Relaxed structures from a DFT study of randomly placed Cu atoms on Rh sites in Rh (Fm-3m); 2.9 per 100 lattice sites

They can include metastable forms, forms that only their symmetry keeps from distorting, and reference structures, such as a clean host or a free molecule. Many lattices were held, and may come from another functional. Learned potentials proposed many of the starting structures, and made any amorphous part.

A periodic cell (6 Cu and 202 Rh atoms), relaxed in PBEsol with the lattice free:
208
Lattice="3.7741 -9.4234 9.4298 3.7697 -7.5448 -11.3199 13.1982 5.654 0.0045" pbc="T T T"
Rh 5.656 -7.557 -9.444
Rh 7.533 -5.68 -9.433
Rh 11.315 -5.664 -9.441
Rh 9.424 -3.78 -9.431
Rh 13.194 -3.781 -9.433
Rh 16.978 -3.778 -9.429
Rh 15.082 -1.899 -9.43
Rh 9.422 -9.431 -7.551
Rh 7.545 -7.548 -7.556
Rh 11.311 -7.543 -7.553
Rh 5.662 -5.661 -7.552
Rh 5.658 -9.429 -7.55
Rh 3.775 -7.539 -7.542
Rh 9.428 -5.66 -7.55
Rh 13.203 -5.656 -7.548
Rh 16.97 -5.661 -7.546
Rh 7.541 -3.773 -7.544
Rh 11.313 -3.774 -7.544
Rh 15.09 -3.776 -7.55
Rh 13.198 -1.894 -7.542
Rh 15.079 -0.004 -7.537
Rh 5.653 -11.316 -5.667
Rh 9.425 -11.312 -5.663
Rh 7.544 -9.427 -5.669
Rh 11.31 -9.427 -5.664
Rh 5.654 -7.544 -5.664
Rh 9.427 -7.543 -5.663
Rh 13.192 -7.543 -5.667
Rh 16.971 -7.546 -5.661
Rh 3.77 -5.653 -5.654
Rh 7.54 -5.661 -5.659
Rh 11.316 -5.658 -5.662
Rh 15.083 -5.659 -5.665
Rh 1.885 -3.774 -5.656
Rh 5.649 -3.772 -5.656
Rh 9.428 -3.773 -5.656
Rh 13.2 -3.77 -5.659
Rh 16.974 -3.773 -5.662
Rh 7.536 -1.891 -5.66
Rh 11.314 -1.887 -5.657
Rh 15.09 -1.89 -5.665
Rh 13.201 -0.005 -5.654
Rh 9.429 -13.201 -3.775
Rh 7.53 -11.307 -3.782
Rh 11.315 -11.318 -3.774
Rh 15.083 -11.319 -3.78
Rh 5.654 -9.426 -3.774
Rh 9.433 -9.434 -3.776
Rh 13.191 -9.43 -3.779
Rh 16.968 -9.434 -3.771
Rh 18.858 -7.552 -3.77
Rh 3.77 -7.534 -3.767
Rh 7.543 -7.542 -3.776
Rh 11.313 -7.543 -3.771
Rh 15.083 -7.544 -3.775
Rh 5.648 -5.653 -3.774
Rh 9.443 -5.651 -3.778
Rh 13.2 -5.653 -3.773
Rh 16.97 -5.659 -3.772
Rh 3.758 -3.768 -3.757
Rh 7.538 -3.776 -3.776
Rh 11.316 -3.761 -3.764
Rh 15.091 -3.763 -3.777
Rh 5.646 -1.892 -3.767
Rh 9.422 -1.886 -3.766
Rh 13.207 -1.884 -3.773
Rh 7.527 -0.004 -3.763
Rh 11.318 -0.003 -3.771
Cu 15.085 -0.006 -3.773
Rh 13.2 1.879 -3.77
Rh 9.439 -15.089 -1.892
Rh 7.549 -13.202 -1.89
Rh 11.317 -13.211 -1.888
Rh 15.077 -13.207 -1.892
Rh 5.663 -11.322 -1.887
Rh 9.427 -11.315 -1.889
Rh 13.198 -11.318 -1.89
Rh 16.962 -11.328 -1.886
Rh 7.544 -9.429 -1.888
Rh 11.313 -9.426 -1.885
Rh 15.082 -9.429 -1.89
Rh 18.853 -9.433 -1.884
Rh 5.658 -7.541 -1.887
Rh 9.422 -7.535 -1.888
Rh 13.199 -7.544 -1.885
Rh 16.971 -7.547 -1.885
Rh 7.538 -5.653 -1.888
Rh 11.314 -5.658 -1.884
Rh 15.086 -5.657 -1.888
Rh 3.773 -5.645 -1.883
Rh 1.893 -3.769 -1.889
Rh 5.649 -3.763 -1.885
Rh 9.427 -3.771 -1.886
Rh 13.196 -3.764 -1.886
Rh 16.973 -3.773 -1.883
Cu 3.774 -1.861 -1.855
Rh 7.532 -1.875 -1.881
Rh 11.32 -1.873 -1.881
Rh 15.085 -1.882 -1.885
Rh 5.656 0.004 -1.876
Rh 9.424 0.002 -1.882
Rh 13.208 0.005 -1.885
Rh 11.304 1.884 -1.878
Rh 13.209 3.763 -1.876
Rh 7.55 -15.09 -0.004
Rh 9.429 -13.2 -0.002
Rh 7.545 -11.313 -0.002
Rh 11.314 -11.313 -0.004
Rh 15.085 -11.318 -0.002
Rh 5.657 -9.432 0.004
Rh 9.429 -9.426 -0.001
Rh 13.21 -9.435 0.006
Rh 16.97 -9.432 0.001
Rh 18.86 -7.552 0.005
Rh 3.776 -7.54 -0.003
Rh 7.543 -7.545 -0.002
Rh 11.314 -7.541 0
Rh 15.084 -7.541 -0.001
Rh 13.2 -5.655 0
Rh 16.973 -5.66 0
Rh 5.655 -5.65 0
Rh 9.424 -5.649 0.001
Rh 3.773 -3.761 0
Rh 7.539 -3.769 -0.002
Rh 11.315 -3.767 0.002
Rh 15.086 -3.769 -0.002
Rh 1.878 -1.889 -0.006
Rh 5.667 -1.884 0
Rh 9.427 -1.88 0.001
Rh 13.202 -1.884 0.001
Rh 0.011 0 0
Cu 3.773 -0.04 0.001
Rh 7.532 0.005 -0.002
Rh 11.32 0.009 0.004
Rh 15.084 0.003 -0.004
Rh 5.65 1.874 -0.004
Rh 9.425 1.886 0.003
Rh 13.2 1.886 0.004
Rh 11.314 3.766 0.005
Rh 7.545 -13.199 1.887
Rh 5.659 -11.317 1.888
Rh 9.425 -11.312 1.887
Rh 13.192 -11.313 1.892
Rh 7.543 -9.429 1.888
Rh 11.312 -9.422 1.886
Rh 15.086 -9.434 1.884
Rh 5.665 -7.541 1.892
Rh 9.422 -7.535 1.887
Rh 13.201 -7.542 1.889
Rh 16.964 -7.544 1.894
Rh 7.534 -5.657 1.884
Rh 11.315 -5.657 1.886
Rh 15.091 -5.652 1.888
Rh 3.772 -5.641 1.879
Rh 1.885 -3.765 1.882
Rh 5.657 -3.758 1.886
Rh 9.429 -3.771 1.888
Rh 13.203 -3.77 1.888
Rh 16.968 -3.765 1.888
Cu 3.772 -1.866 1.86
Rh 7.534 -1.88 1.883
Rh 11.32 -1.875 1.893
Rh 15.083 -1.882 1.888
Rh 5.658 0 1.88
Rh 9.437 0.004 1.88
Rh 13.202 0.006 1.89
Cu 11.315 1.89 1.891
Rh 7.544 -11.312 3.782
Rh 5.656 -9.427 3.774
Rh 9.428 -9.425 3.777
Rh 13.195 -9.427 3.783
Rh 3.774 -7.533 3.767
Rh 7.546 -7.543 3.78
Rh 11.315 -7.541 3.779
Rh 15.083 -7.544 3.775
Rh 9.43 -5.654 3.774
Rh 13.201 -5.656 3.773
Rh 16.975 -5.658 3.777
Rh 5.656 -5.649 3.773
Rh 3.769 -3.765 3.765
Rh 7.541 -3.771 3.774
Rh 11.316 -3.77 3.776
Rh 15.093 -3.771 3.782
Rh 9.423 -1.883 3.767
Rh 13.203 -1.887 3.777
Rh 11.313 0 3.775
Rh 15.084 0.001 3.776
Rh 5.663 -11.318 5.661
Rh 7.548 -9.429 5.669
Rh 5.66 -7.541 5.66
Rh 9.431 -7.541 5.664
Rh 13.2 -7.54 5.665
Rh 3.772 -5.653 5.657
Rh 7.544 -5.658 5.661
Rh 11.315 -5.66 5.663
Rh 15.094 -5.658 5.669
Rh 9.429 -3.771 5.657
Rh 13.207 -3.78 5.659
Rh 16.979 -3.773 5.664
Rh 11.313 -1.884 5.658
Rh 15.084 -1.888 5.664
Rh 5.661 -9.426 7.547
Rh 7.551 -7.555 7.547
Rh 3.773 -7.543 7.54
Cu 11.314 -7.54 7.548
Rh 9.429 -5.66 7.545
Rh 13.195 -5.656 7.548
Rh 15.085 -3.774 7.552

A periodic cell (6 Cu and 202 Rh atoms), relaxed in PBEsol with the lattice free:
208
Lattice="3.7745 -7.5421 -11.3154 -11.3126 3.7747 -7.5422 7.5423 11.3161 -3.776" pbc="T T T"
Rh -1.876 3.777 -20.751
Rh 0.007 5.659 -20.748
Rh -5.649 -1.884 -18.862
Rh -3.764 0.003 -18.861
Rh -1.877 1.891 -18.863
Rh -3.768 3.779 -18.86
Rh 0.002 3.775 -18.864
Rh -1.882 5.663 -18.863
Rh 1.89 5.659 -18.867
Rh 0.005 7.551 -18.86
Rh -5.651 -3.769 -16.974
Rh -7.539 -1.882 -16.974
Rh -3.767 -1.884 -16.969
Rh -5.65 0.006 -16.974
Rh -1.87 -0.006 -16.977
Rh -3.758 1.89 -16.978
Rh 0.002 1.891 -16.979
Rh 3.774 1.886 -16.978
Rh -1.879 3.785 -16.969
Rh 1.889 3.773 -16.977
Rh 5.658 3.775 -16.976
Rh -3.768 5.657 -16.968
Rh 0.008 5.663 -16.98
Rh 3.776 5.663 -16.975
Rh -1.879 7.549 -16.971
Rh 1.888 7.553 -16.969
Rh 0.004 9.433 -16.973
Rh -3.768 -3.767 -15.081
Rh -0.003 -3.769 -15.082
Rh -5.651 -1.88 -15.086
Rh -1.884 -1.886 -15.088
Rh 1.884 -1.888 -15.088
Rh -7.534 0.003 -15.085
Rh -3.761 0.006 -15.085
Rh 0.001 0.004 -15.085
Rh 3.773 0 -15.089
Rh -5.65 1.883 -15.08
Rh -1.88 1.893 -15.082
Rh 1.888 1.89 -15.089
Rh 5.658 1.888 -15.087
Rh -3.769 3.773 -15.089
Rh 0.004 3.774 -15.088
Rh 3.776 3.776 -15.09
Rh 7.551 3.766 -15.09
Rh -1.871 5.673 -15.083
Rh 1.89 5.658 -15.093
Rh 5.665 5.66 -15.095
Rh -3.768 7.548 -15.085
Rh 0.01 7.549 -15.085
Rh 3.771 7.551 -15.089
Rh -1.878 9.434 -15.079
Rh 1.892 9.436 -15.075
Rh 0.005 -5.657 -13.204
Rh -1.886 -3.767 -13.199
Rh 1.889 -3.769 -13.201
Rh -3.775 -1.878 -13.189
Rh 0.002 -1.886 -13.201
Rh 3.774 -1.887 -13.206
Rh -9.421 0.004 -13.198
Rh -5.656 0.008 -13.195
Rh -1.885 -0.007 -13.201
Rh 1.884 0.003 -13.201
Rh 5.658 0.003 -13.201
Rh -7.539 1.894 -13.2
Rh -3.76 1.891 -13.201
Rh -0.005 1.888 -13.195
Rh 3.772 1.891 -13.201
Rh 7.543 1.888 -13.203
Rh -5.653 3.773 -13.202
Rh -1.88 3.782 -13.202
Rh 1.888 3.782 -13.202
Rh 5.658 3.776 -13.202
Rh 9.433 3.775 -13.207
Rh -3.767 5.663 -13.201
Rh 0.008 5.667 -13.204
Rh 3.77 5.663 -13.205
Rh 7.545 5.658 -13.202
Rh -5.65 7.543 -13.195
Rh -1.874 7.548 -13.189
Cu 1.887 7.546 -13.202
Rh 5.649 7.546 -13.205
Rh -3.76 9.434 -13.2
Rh 0 9.429 -13.194
Rh -1.874 11.312 -13.202
Rh 1.882 -5.649 -11.316
Rh -0.002 -3.761 -11.306
Rh 3.781 -3.778 -11.32
Rh -1.891 -1.881 -11.313
Rh 1.888 -1.886 -11.314
Rh 5.662 -1.885 -11.317
Rh -7.531 0.003 -11.309
Cu -3.768 0.005 -11.316
Rh -0.007 0.003 -11.315
Rh 3.773 -0.005 -11.322
Rh -9.42 1.89 -11.31
Rh -5.644 1.883 -11.302
Rh -1.89 1.887 -11.311
Rh 1.885 1.887 -11.313
Rh 5.653 1.888 -11.31
Rh -7.532 3.779 -11.315
Rh -3.768 3.769 -11.315
Rh 0 3.776 -11.314
Rh 3.768 3.782 -11.317
Rh 7.549 3.771 -11.31
Rh -5.649 5.662 -11.316
Rh -1.882 5.669 -11.317
Rh 1.876 5.662 -11.317
Rh 5.659 5.658 -11.32
Rh 9.43 5.66 -11.318
Rh -3.768 7.55 -11.316
Rh 0.01 7.547 -11.318
Rh 3.766 7.548 -11.322
Rh 7.537 7.554 -11.32
Rh -5.646 9.436 -11.317
Cu -1.881 9.416 -11.298
Rh 1.875 9.438 -11.323
Rh -3.762 11.32 -11.327
Rh 0.003 11.313 -11.323
Rh -1.874 13.197 -11.318
Cu -1.881 7.571 -9.456
Rh 1.896 -3.771 -9.422
Rh -3.778 -1.881 -9.433
Rh 0.001 -1.882 -9.426
Rh 3.774 -1.884 -9.43
Rh -5.654 0 -9.427
Rh -1.894 -0.004 -9.43
Rh 1.888 -0.001 -9.43
Rh 5.658 -0.001 -9.432
Rh -7.53 1.893 -9.427
Rh -3.771 1.881 -9.424
Rh -0.01 1.883 -9.42
Rh 3.766 1.892 -9.429
Rh -9.426 3.776 -9.432
Rh -5.648 3.775 -9.427
Rh -1.887 3.783 -9.429
Rh 1.884 3.779 -9.428
Rh 5.658 3.773 -9.433
Rh -7.543 5.659 -9.432
Rh -3.76 5.662 -9.43
Rh -0.006 5.662 -9.428
Rh 3.777 5.663 -9.431
Rh 7.546 5.66 -9.432
Rh -5.643 7.547 -9.432
Rh 5.656 7.548 -9.436
Rh 1.88 7.551 -9.44
Rh -3.771 9.434 -9.433
Rh 0.001 9.434 -9.431
Rh 3.771 9.438 -9.436
Rh -1.876 11.307 -9.442
Rh 1.882 11.316 -9.44
Rh 0 13.209 -9.429
Rh -5.66 5.654 -7.552
Rh -3.765 7.545 -7.551
Rh -0.014 7.538 -7.551
Rh 7.536 7.545 -7.552
Rh -1.885 9.438 -7.552
Rh 1.879 9.432 -7.551
Rh -1.888 -1.88 -7.545
Rh 1.889 -1.883 -7.546
Rh -3.771 0 -7.55
Rh -0.003 0.006 -7.541
Rh 3.773 0 -7.545
Cu -5.658 1.884 -7.542
Rh -1.892 1.889 -7.542
Rh 1.886 1.892 -7.548
Rh 5.656 1.887 -7.546
Rh -7.54 3.769 -7.544
Rh -3.773 3.769 -7.547
Rh -0.002 3.77 -7.542
Rh 3.777 3.774 -7.537
Rh -1.889 5.658 -7.549
Rh 1.882 5.658 -7.549
Rh 5.663 5.659 -7.543
Rh 3.771 7.544 -7.548
Rh 5.657 9.433 -7.546
Rh 0 11.317 -7.549
Rh 3.777 11.318 -7.548
Rh 0.009 -1.877 -5.652
Rh -1.884 0.001 -5.659
Rh 1.881 -0.001 -5.659
Rh -3.771 1.881 -5.66
Cu 0.003 1.887 -5.659
Rh 3.761 1.885 -5.662
Rh -5.655 3.772 -5.663
Rh -1.884 3.774 -5.661
Rh 1.881 3.772 -5.658
Rh -3.769 5.646 -5.668
Rh 0 5.652 -5.66
Rh 3.768 5.656 -5.66
Rh -1.894 7.543 -5.661
Rh 1.878 7.547 -5.67
Rh 5.653 7.538 -5.659
Rh 3.766 9.434 -5.669
Rh 7.551 9.423 -5.665
Rh 5.657 11.316 -5.665
Rh -0.002 0.004 -3.773
Rh -5.656 1.88 -3.786
Rh -1.888 1.893 -3.786
Rh 1.891 1.882 -3.775
Rh 0.002 3.771 -3.775
Rh 3.772 3.775 -3.774
Rh 1.887 5.657 -3.774
Rh 3.763 7.547 -3.781
Rh 5.659 9.425 -3.777
Rh -0.007 1.886 -1.903
Rh 1.886 3.771 -1.89
Rh 3.773 5.659 -1.891
Rh 0.001 -0.001 -0.006

A periodic cell (6 Cu and 202 Rh atoms), relaxed in PBEsol with the lattice free:
208
Lattice="-0.0003 7.5431 11.316 -0.0008 -11.3134 7.5431 15.0879 0.0005 -0.0008" pbc="T T T"
Rh 0.003 0 0.002
Rh 3.775 -0.008 0.003
Rh 11.314 -0.001 0.002
Rh 0.008 -1.885 1.884
Cu 3.747 -1.888 1.909
Rh 7.54 -1.891 1.891
Rh 11.321 -1.886 1.89
Rh 1.883 0.006 1.89
Rh 5.651 -0.008 1.886
Rh 9.43 0.001 1.886
Rh 13.208 -0.005 1.892
Rh 5.651 -5.655 3.769
Rh 9.435 -5.652 3.773
Rh 1.879 -5.65 3.773
Rh 13.211 -5.647 3.768
Rh 0.004 -3.769 3.771
Rh 3.768 -3.775 3.769
Rh 7.535 -3.778 3.773
Rh 11.326 -3.778 3.77
Cu 1.899 -1.886 3.751
Rh 5.646 -1.886 3.772
Rh 9.437 -1.885 3.771
Cu 13.211 -1.886 3.769
Rh 0.004 -0.002 3.775
Rh 3.768 0.004 3.772
Rh 7.536 0.007 3.77
Rh 11.326 0.004 3.771
Rh 1.882 1.88 3.773
Rh 5.652 1.883 3.772
Rh 9.433 1.882 3.772
Rh 13.209 1.876 3.774
Rh 13.207 -3.766 5.648
Rh 3.769 -1.884 5.648
Rh 1.88 -7.55 5.66
Rh 5.657 -7.543 5.655
Rh 9.433 -7.54 5.654
Rh 13.203 -7.545 5.655
Rh 0.001 -5.654 5.657
Rh 3.77 -5.653 5.657
Rh 7.537 -5.654 5.664
Rh 11.321 -5.654 5.665
Rh 1.88 -3.765 5.65
Rh 5.653 -3.769 5.655
Rh 9.434 -3.774 5.655
Rh 0.003 -1.886 5.656
Rh 7.54 -1.885 5.653
Rh 11.319 -1.885 5.652
Rh 1.88 -0.01 5.658
Rh 5.654 0.001 5.659
Rh 9.432 0.003 5.655
Rh 13.206 -0.004 5.653
Rh 0.001 1.884 5.659
Rh 3.77 1.884 5.658
Rh 7.543 1.884 5.663
Rh 11.316 1.886 5.662
Rh 13.205 3.771 5.657
Rh 1.885 -9.431 7.542
Rh 5.652 -9.429 7.541
Rh 9.43 -9.43 7.541
Rh 13.206 -9.43 7.541
Rh 3.768 -7.538 7.529
Rh 7.549 -7.542 7.535
Rh 11.313 -7.542 7.543
Rh 15.084 -7.539 7.541
Rh 1.884 -5.652 7.544
Rh 5.653 -5.658 7.544
Rh 9.429 -5.655 7.546
Rh 13.206 -5.648 7.546
Rh 0.001 -3.77 7.543
Rh 3.773 -3.77 7.543
Rh 7.543 -3.772 7.546
Rh 11.311 -3.77 7.543
Rh 1.884 -1.886 7.533
Rh 5.652 -1.884 7.54
Rh 9.426 -1.885 7.533
Rh 13.206 -1.892 7.528
Rh 11.316 -0.004 7.542
Rh 15.083 -0.001 7.542
Rh 1.883 1.887 7.536
Rh 5.658 1.888 7.542
Rh 9.431 1.889 7.542
Rh 13.202 1.883 7.539
Rh 0.002 3.774 7.542
Rh 3.771 3.772 7.539
Rh 7.539 3.779 7.542
Rh 11.32 3.781 7.544
Rh 3.767 0.008 7.554
Rh 7.549 0 7.55
Rh 0.003 -9.43 9.427
Rh 3.77 -9.433 9.424
Rh 7.534 -9.431 9.418
Rh 11.321 -9.431 9.419
Rh 9.424 -7.55 9.43
Rh 1.887 -7.536 9.423
Rh 5.652 -7.544 9.428
Rh 13.209 -7.543 9.424
Rh 0.004 -5.655 9.435
Rh 3.769 -5.658 9.433
Rh 7.541 -5.659 9.431
Rh 11.315 -5.658 9.433
Rh 1.884 -3.778 9.428
Rh 5.654 -3.772 9.428
Rh 9.43 -3.767 9.433
Rh 13.204 -3.769 9.429
Rh 0 -1.886 9.431
Rh 3.762 -1.889 9.423
Rh 7.537 -1.887 9.423
Rh 11.329 -1.885 9.428
Rh 1.882 0.009 9.432
Rh 5.658 0.002 9.428
Rh 9.432 -0.002 9.432
Rh 13.201 0.009 9.44
Rh -0.001 1.886 9.432
Rh 3.777 1.892 9.434
Rh 7.542 1.889 9.43
Rh 11.312 1.885 9.43
Rh 1.886 3.761 9.431
Rh 5.657 3.774 9.432
Rh 9.432 3.773 9.429
Rh 13.201 3.76 9.429
Rh 0.008 5.657 9.435
Rh 3.762 5.658 9.445
Rh 7.54 5.659 9.433
Rh 11.326 5.657 9.433
Rh 7.541 -7.554 11.315
Rh 0.003 -7.541 11.313
Rh 3.76 -7.548 11.314
Rh 11.325 -7.55 11.312
Cu 1.885 -5.655 11.317
Rh 5.646 -5.656 11.316
Rh 9.429 -5.659 11.313
Rh 13.213 -5.655 11.316
Rh 0.005 -3.772 11.317
Rh 3.767 -3.77 11.314
Rh 7.54 -3.768 11.313
Rh 11.318 -3.768 11.316
Rh 1.882 -1.895 11.324
Rh 5.652 -1.886 11.317
Rh 9.432 -1.886 11.316
Rh 13.209 -1.885 11.322
Rh -0.001 -0.002 11.318
Rh 3.769 -0.001 11.316
Rh 7.54 -0.005 11.312
Rh 11.324 -0.005 11.317
Rh 1.883 1.888 11.322
Rh 5.656 1.888 11.319
Rh 9.434 1.887 11.314
Rh 13.202 1.886 11.323
Rh 0.001 3.769 11.317
Rh 3.776 3.777 11.32
Rh 7.54 3.773 11.314
Rh 11.317 3.773 11.317
Rh 1.886 5.661 11.329
Rh 5.652 5.657 11.322
Rh 9.43 5.658 11.318
Rh 13.208 5.663 11.321
Rh 7.541 7.542 11.314
Rh 1.884 -7.537 13.199
Rh 5.654 -7.54 13.2
Rh 9.43 -7.54 13.2
Rh 0.001 -5.655 13.2
Rh 7.546 -5.651 13.193
Rh 11.318 -5.655 13.199
Rh 3.761 -5.648 13.196
Rh 1.879 -3.766 13.203
Rh 5.649 -3.769 13.201
Rh 9.433 -3.769 13.201
Rh 13.209 -3.764 13.203
Rh 0 -1.879 13.208
Rh 3.765 -1.884 13.203
Rh 7.543 -1.882 13.205
Rh 11.32 -1.88 13.203
Rh 1.878 -0.001 13.204
Rh 5.652 0.002 13.203
Rh 9.434 0.006 13.202
Cu 13.207 0.007 13.203
Rh 0.001 1.887 13.203
Rh 3.769 1.892 13.201
Rh 7.542 1.887 13.196
Rh 11.317 1.886 13.198
Rh 1.879 3.77 13.197
Rh 5.652 3.778 13.198
Rh 9.432 3.769 13.202
Rh 13.207 3.769 13.202
Rh 5.651 -5.652 15.083
Rh 9.423 -5.653 15.091
Rh 13.212 -5.655 15.096
Rh 1.887 -5.647 15.08
Rh 0.004 -3.765 15.088
Rh 3.766 -3.771 15.088
Rh 7.54 -3.77 15.086
Rh 11.319 -3.769 15.088
Cu 1.885 -1.886 15.087
Rh 5.647 -1.885 15.083
Rh 9.432 -1.883 15.085
Rh 13.209 -1.882 15.082
Rh 0 -0.006 15.085
Rh 3.759 0.001 15.094
Rh 7.544 0.012 15.088
Rh 11.327 0.01 15.086
Rh 1.884 -3.763 16.977
Rh 5.654 -3.772 16.976
Rh 9.432 -3.769 16.969
Rh 13.203 -3.766 16.973
Rh 0.001 -1.886 16.968
Rh 3.769 -1.891 16.971
Rh 7.54 -1.887 16.97
Rh 11.316 -1.883 16.968
